Crystal; Case; Method; Remark; Result
reaction Ru(CH2CHCH2)(cod)* → Ru(cod)* + CH2CHCH2* on Ru(0001); cod: 1,5-cyclooctadiene; rev-vdW-DF2; "this method missed its lab check; the saddle has no imaginary mode on a rigid slab"; activation barrier from the adsorbed reactant 0.23 eV
reaction Mo((CH3)3CN)2(N(CH3)2)2* → Mo((CH3)3CN)2(CH3NCH2)(N(CH3)2)* + H* on Mo(110) precovered with 3.4 N(CH3)2 per nm²; 1.75 nm² surface supercell; r2SCAN+rVV10//rev-vdW-DF2; "the same calculation in rev-vdW-DF2 missed its lab check on clean surfaces' barriers; the layer rearranges into a higher form than its reference, and a lower one may exist"; "activation barrier from the adsorbed reactant 0.49 eV; energy of the transition state relative to the gas-phase reactant -0.20 eV"